DFT results

monoclinic N2 O1 S3 (Cc), under an applied pressure of 2 GPa
functional: r2SCAN+D3(BJ)
remark: without LO-TO splitting
highest-frequency Γ mode without LO–TO splitting: 1092 cm-1